First-principles data

We ran harmonic transition-state theory on r2SCAN+rVV10//rev-vdW-DF2 on the reaction SiH<sub>2</sub>Cl<sub>2</sub>* → SiHCl<sub>2</sub>* + H* on Ru/Si-terminated CsCl-type RuSi(110) with 2.1 trimethylenemethane (tmm) per nm² preadsorbed (0.97 nm² cell, tmm: trimethylenemethane) (remark: the same calculation in rev-vdW-DF2 missed its lab check on clean surfaces' barriers; the surface itself rearranges; the layer rearranges into a higher form than its reference, and a lower one may exist; an adsorbed state may be short-lived; it may split as it lands) and found that its log10 k<sub>fwd</sub> (s⁻¹) at 200 °C is 10.8, its log10 k<sub>fwd</sub> (s⁻¹) at 300 °C is 11.2 and its log10 k<sub>fwd</sub> (s⁻¹) at 400 °C is 11.6. When the reaction POF3* → PF2O* + F* on Pt(111) is calculated with harmonic transition-state theory on r2SCAN+rVV10//rev-vdW-DF2 (remark: the same calculation in rev-vdW-DF2 missed its lab check on barriers; the saddle is mainly another motion than the bond's breaking), the log10 k<sub>fwd</sub> (s⁻¹) at 200 °C is 5.0, the log10 k<sub>fwd</sub> (s⁻¹) at 300 °C is 6.0, the log10 k<sub>fwd</sub> (s⁻¹) at 400 °C is 6.7, the log10 k<sub>b</sub> (s⁻¹ per site, unit coverages) at 300 °C is 6.8 and the log10 of the reactive sticking probability at 300 °C is -5.6. We ran harmonic transition-state theory on optB88-vdW//rev-vdW-DF2 on the reaction NiCp2* → Ni(Cp)* + (Cp)* on Ni/Si-terminated NiSi(111) precovered with 2.6 H per nm² (cell cross-section 1.54 nm^2) (remark: the same calculation in rev-vdW-DF2 missed its lab check on clean surfaces' barriers; DFT didn't follow the whole path; may be too fast, as any rise to the separated fragments isn't counted) and found that its log10 k<sub>fwd</sub> (s⁻¹) at 200 °C is -1.6, its log10 k<sub>fwd</sub> (s⁻¹) at 300 °C is 1.1 and its log10 k<sub>fwd</sub> (s⁻¹) at 400 °C is 3.0. When the reaction Ta(Cp)* + H* → Ta* + CpH* on N-terminated ε-TaN(10-11) is calculated with harmonic transition-state theory on r2SCAN+rVV10//rev-vdW-DF2 (remark: the same calculation in rev-vdW-DF2 missed its lab check on barriers; only an estimate, as no saddle converged), the log10 of the forward rate constant in s⁻¹ at 200 °C, per site at unit coverages is -34.8, the log10 of the forward rate constant in s⁻¹ at 300 °C, per site at unit coverages is -26.3, the log10 of the forward rate constant in s⁻¹ at 400 °C, per site at unit coverages is -20.2 and the log10 k<sub>b</sub> (s⁻¹ per site, unit coverages) at 300 °C is -7.1. When the elementary step SiH<sub>2</sub>I<sub>2</sub>* → SiH<sub>2</sub>I* + I* on NiSi<sub>2</sub>(111) (Si termination) with PF<sub>3</sub> pre-adsorbed at 1.7 per nm² (cell cross-section 1.15 nm^2) is calculated with harmonic transition-state theory on RPBE//rev-vdW-DF2 (remark: an adsorbed state may be short-lived; only an estimate, as no saddle converged; the reactant is unbound in this method, so this means little), the log10 k<sub>fwd</sub> (s⁻¹) at 200 °C is 9.3, the log10 k<sub>fwd</sub> (s⁻¹) at 300 °C is 9.9 and the log10 k<sub>fwd</sub> (s⁻¹) at 400 °C is 10.3. We ran harmonic transition-state theory on RPBE//rev-vdW-DF2 on CH<sub>3</sub>OH(ads) → CH<sub>3</sub>(ads) + OH(ads) on NiAl(100) with Al termination and found that its log10 k<sub>fwd</sub> (s⁻¹) at 200 °C is 6.1, its log10 k<sub>fwd</sub> (s⁻¹) at 300 °C is 7.6, its log10 k<sub>fwd</sub> (s⁻¹) at 400 °C is 8.7, its log10 k<sub>b</sub> (s⁻¹ per site, unit coverages) at 300 °C is -12.9 and its log10 of the reactive sticking probability at 300 °C is -4.5. When the reaction CH3OH* → CH2OH* + H* on Mo(110) precovered with 8.9 Cl per nm² (1.12 nm² cell) is calculated with harmonic transition-state theory on r2SCAN+rVV10//rev-vdW-DF2 (remark: the same calculation in rev-vdW-DF2 missed its lab check on clean surfaces' barriers; the layer rearranges into a higher form than its reference, and a lower one may exist), the log10 k<sub>fwd</sub> (s⁻¹) at 200 °C is -3.4, the log10 k<sub>fwd</sub> (s⁻¹) at 300 °C is -1.0, the log10 k<sub>fwd</sub> (s⁻¹) at 400 °C is 0.7, the log10 k<sub>b</sub> (s⁻¹ per site, unit coverages) at 300 °C is 9.5 and the common logarithm of the reaction probability per surface collision from the gas phase at 300 °C, layer blocking not included is -13.6. We ran harmonic transition-state theory on RPBE//rev-vdW-DF2 on the reaction ZrCp2Cl2* + Al(C2H5)3* → Al(C2H5)3Cl* + ZrCp2Cl* on Al-terminated D023-ZrAl3(110) and found that its log10 of the forward rate constant in s⁻¹ at 200 °C, per site at unit coverages is 6.0, its log10 of the forward rate constant in s⁻¹ at 300 °C, per site at unit coverages is 7.3, its log10 of the forward rate constant in s⁻¹ at 400 °C, per site at unit coverages is 8.3 and its log10 k<sub>b</sub> (s⁻¹ per site, unit coverages) at 300 °C is 4.5. When the surface step Ru(CO)<sub>4</sub>* + O* → Ru(CO)<sub>3</sub>* + CO<sub>2</sub>* on an Ru(0001) slab carrying 10.1 preadsorbed O atoms per nm² (cell cross-section 1.59 nm^2) is calculated with harmonic transition-state theory on optB88-vdW//rev-vdW-DF2 (remark: the same calculation in rev-vdW-DF2 missed its lab check on clean surfaces' barriers; a ligand is bound by another atom than usual; the barrier may be too high, as the path starts above the reactants' lowest state; the barrier may be too low, as DFT didn't follow the whole path; DFT didn't follow the whole path; may be too fast, as any rise to the separated fragments isn't counted), the log10 of the forward rate constant in s⁻¹ at 200 °C, per site at unit coverages is -8.1, the log10 of the forward rate constant in s⁻¹ at 300 °C, per site at unit coverages is -4.2 and the log10 of the forward rate constant in s⁻¹ at 400 °C, per site at unit coverages is -1.5. We ran harmonic transition-state theory on RPBE//rev-vdW-DF2 on the reaction iPr-amd* → CH3CH(CH3)NC(CH3)N* + CH3CHCH3* on Al/Cu-terminated θ-CuAl2(101) (iPr-amd: N,N'-diisopropylacetamidinate) and found that its log10 k<sub>fwd</sub> (s⁻¹) at 200 °C is -1.1, its log10 k<sub>fwd</sub> (s⁻¹) at 300 °C is 1.5, its log10 k<sub>fwd</sub> (s⁻¹) at 400 °C is 3.4 and its log10 k<sub>b</sub> (s⁻¹ per site, unit coverages) at 300 °C is -5.7. We ran harmonic transition-state theory on r2SCAN+rVV10//rev-vdW-DF2 on the reaction SiCl3CH2CHCH2* → SiCl2CH2CHCH2* + Cl* on Co/Si-terminated CoSi2(110) (remark: the same calculation in rev-vdW-DF2 missed its lab check on barriers) and found that its log10 k<sub>fwd</sub> (s⁻¹) at 200 °C is 5.7, its log10 k<sub>fwd</sub> (s⁻¹) at 300 °C is 6.8, its log10 k<sub>fwd</sub> (s⁻¹) at 400 °C is 7.6, its log10 k<sub>b</sub> (s⁻¹ per site, unit coverages) at 300 °C is -2.6 and its log10 of the reactive sticking probability at 300 °C is 0.0. When the reaction Rh(acac)(cod)* → Rh(acac)* + cod* on Rh(111) precovered with 5.1 H per nm² (1.57 nm² cell, acac: acetylacetonate, cod: 1,5-cyclooctadiene) is calculated with harmonic transition-state theory on rev-vdW-DF2 (remark: this method missed its lab check on clean surfaces' barriers; only an estimate, as no saddle converged; may be too fast, as any rise to the separated fragments isn't counted), the log10 k<sub>fwd</sub> (s⁻¹) at 200 °C is -5.2, the log10 k<sub>fwd</sub> (s⁻¹) at 300 °C is -1.6 and the log10 k<sub>fwd</sub> (s⁻¹) at 400 °C is 1.0.